{"compound": "Ca₂SnSrTe₄", "space_group": "P4/mmm", "method": "HSE06", "theoretical E_g (direct) [eV]": 0.82, "theoretical band gap with SOC [eV]": 0.48}
{"compound": "Ni7Ti9O24", "space_group": "P1", "method": "r2SCAN+U", "volume [Å³/atom]": 10}
{"compound": "Ge₄Ti₅", "space_group": "P4₁2₁2", "system": "O in an interstitial position (Oᵢ)", "method": "r2SCAN", "binding energy of an extra oxygen atom to the host lattice [eV]": 2.93, "volume occupied by a single inserted O atom [Å^3]": 8.6, "change in total magnetization of the cell upon insertion of one O atom [Bohr magnetons]": 0.00}
{"compound": "In₃Se₄", "space_group": "P3̄m1", "method": "r2SCAN+rVV10", "volume [Å³/atom]": 25}
{"compound": "AuGa₆O₃₆Sc₁₇", "space_group": "P1", "method": "HSE06", "volume [Å³/atom]": 11}
{"compound": "AuCu₂Zn₃(1 3 2) surface", "space_group": "Immm", "method": "the study of adsorption in HSE06+D4 (starting from r2SCAN's structures)", "adsorption energy of hydrogen from HSE06 with the D4 dispersion correction [eV]": -0.23, "CO adsorption energy (HSE06+D4) [eV]": -0.58, "hydrogen adsorption energy minus CO adsorption energy from HSE06 with the D4 dispersion correction [eV]": 0.35}
{"compound": "KNb₂PS₂", "space_group": "P6₃/mmc", "method": "r2SCAN", "theoretical energy band gap [eV]": 0.0}
{"compound": "B₆O₂RbSc₄", "space_group": "R3̄m", "method": "r2SCAN+rVV10", "B_0 [GPa]": 161}
{"compound": "C₄ScTaW₂", "space_group": "P6₃mc", "method": "PBEsol", "volume [Å³/atom]": 11}
{"compound": "Al₂O₆SrTh", "space_group": "Cmcm", "method": "a fit to the RPA's screening (on r2SCAN's bands)", "screening parameter [Å⁻¹]": 1.48}
{"compound": "Al₂AsIr₅NaZn₂", "space_group": "P4/nmm", "method": "r2SCAN", "total magnetic moment per atom [μB per atom]": 0.0}
{"compound": "Ag24PdS7Br8", "space_group": "P-1", "system": "(101) surface", "method": "r2SCAN", "remark": "perhaps lowered by a distortion", "specific surface energy [J/m^2]": 0.2}
{"compound": "As₄Cs₄TiZr", "space_group": "I4̄", "method": "r2SCAN", "total magnetic moment per atom [μB per atom]": 0.0}
{"compound": "BaBiInS₄", "space_group": "Pnma", "method": "HSE06", "theoretical energy band gap [eV]": 2.2}
{"compound": "In₅MgPt₃Te(3 1 1) surface", "space_group": "Fmm2", "method": "PBEsol", "specific surface energy [J/m^2]": 0.8}
{"compound": "F₃Pb", "space_group": "R3̄", "method": "HSE06+D3", "formation enthalpy [eV atom⁻¹]": -2.1}